Computed values

With RPBE//rev-vdW-DF2, we obtain for cyclo[CCCCHCH(O)CH] adsorbed on Mo(110) (remark: the same calculation in rev-vdW-DF2 missed its lab check; some starts fell apart, so it may be short-lived) a formation energy E_f with respect to gaseous H₂O, CH₄ and H₂ of 8.28 eV.

Calculations on a defect pair of an O-for-N substitution and a N vacancy defect (O_N–Vac_N) in beta-silicon nitride [P6₃/m, #176] (charge 0, C1 but nearly Cs symmetry, atom: the defect's O, with 2 Si as neighbours) with DFT-r2SCAN yield a highest local vibrational mode (LVM) frequency with only this atom allowed to move of 829 cm⁻¹, a middle principal Einstein frequency of the atom with the rest of the lattice held fixed of 543 cm⁻¹ and a lowest vibrational wavenumber from the single-atom partial Hessian (all other atoms frozen) of 352 cm⁻¹.

Calculations on the isolated neutral F–Al diatomic system (lowest electronic state found) with scalar-relativistic r2SCAN yield a ΔE from the lowest to the next-lowest electronic configuration found at R = 0.1 Å of 0.33 eV and a ΔE from the lowest to the next-lowest electronic configuration found at R = 0.8 Å of 0.67 eV.

With DFT-r2SCAN, we obtain for regular zirconium-oxygen bond near the interface of amorphous ZrO₂ on amorphous SiO₂ (2.1 Å into the amorphous ZrO2 from interface 1, total charge 0, reaction: Zr-O + H2O → Zr-OH + H-O) (remark: one path at one site in one model; the bonds that change differ from those named; an end point may not be fully relaxed; may include a change elsewhere in the stack; the path dips below its end; not checked against measurements) a final-state energy relative to the isolated neutral site and gas-phase H₂O of 0.67 eV.

With B2GP-PLYP-D3(BJ)//ωB97X-D3(BJ), we obtain for dissociative attachment of an electron to an isolated Ir(NH₂) molecule yielding NH₂⁻ and atomic Ir (remark: not checked against measurements) a minimum energy thermochemically required for the reaction at 0 K of 2.46 eV.

With ωB97M-V//r2SCAN+rVV10, we obtain for the etch step *In + *OH + HBr(g) → *In-Br + H2O(g) (HBr turning OH into H2O, with its Br going to In) on amorphous InGaZnO₄ surface with an OH density of 6.9 nm⁻² (1.16 nm² cell) (remark: not checked against measurements; no saddle was found; one patch of a glass that a learned potential made; the barrier from the intact adsorbed state is unknown; the surface is metastable, as it has a lower form) a max_(i<j) (Ej − Ei) along the reaction path, including desorption of 0.35 eV.

With ωB97M-V//r2SCAN+rVV10, we obtain for (cyclopentadienyl)tris(dimethylamido)hafnium adsorbed on a full inhibitor layer of 1,3-dimethylimidazol-2-ylidene (bound by IMe + H* → C5H9N2*; 0.8 per nm²) on amorphous HfO₂ surface with an OH density of 6.7 nm⁻² (1.19 nm² cell) (remark: not checked against measurements; it binds more strongly between the inhibitors; one patch of a glass that a learned potential made) a non-dissociative adsorption energy (negative if bound) of -1.43 eV.

With r2SCAN+rVV10, we obtain for a Pca2_1 Hf₀.₅Zr₀.₅O₂ (101) slab in vacuum (8 cation layers) (polar axis c, Hf and Zr in alternate planes, at +3% biaxial strain, with 1 × (OH⁻ added on the positive face and H⁺ added on the negative face) per 39 Å² cell) (remark: not checked against measurements) an average Bader charge on the cations of cation plane 7, counting from the surface with positive polarization charge of 2.67 e and an average Bader charge on the cations of cation plane 8, counting from the surface with positive polarization charge of 2.59 e.

Calculations on GaN in the wurtzite structure ((0001) film at +2% biaxial strain, single domain) with DFT-r2SCAN (remark: not checked against measurements) yield a piezoelectric strain coefficient d33,f of a clamped thin film, normal to the film plane of 2.67 pm/V.

With rev-vdW-DF2, we obtain for SiFI₃* → SiI₃* + F* on the Si-terminated tetragonal MoSi₂(112) surface (remark: this method missed its lab check; the path may rise further; a lower path, on which other bonds change too, may exist; the barrier may be far too high, as the path may not begin at the reactant's lowest pose; only an estimate, as no saddle converged) a TS energy vs. gas-phase reactant of 0.07 eV.

With scalar-relativistic CCSD(T), we obtain for the isolated neutral Ag–Sn diatomic system (lowest electronic state found, relative to the separate atoms) (remark: not checked against measurements) a pair interaction energy at an interatomic distance of 1.5 Å of 29.30 eV, a pair interaction energy at an interatomic distance of 1.6 Å of 18.43 eV, a pair interaction energy at an interatomic distance of 1.8 Å of 6.524 eV, a pair interaction energy at an interatomic distance of 2 Å of 1.442 eV, a pair interaction energy at an interatomic distance of 2.2 Å of -0.673 eV and a pair interaction energy at an interatomic distance of 2.4 Å of -1.468 eV.

With r2SCAN+rVV10, we obtain for tetragonal (P42/nmc) HfO2 with Gd on 6.25% of the cation sites and compensating vacancies on 1.56% of the O sites (clamped to the polar phase's (111) plane at +3% biaxial strain, in its own lowest orientation, one quasi-random Hf30Gd2O63 cell) (remark: not checked against measurements; the tetragonal cell is distorted, and is tetragonal only on average) a mean electronic dielectric constant of 4.64.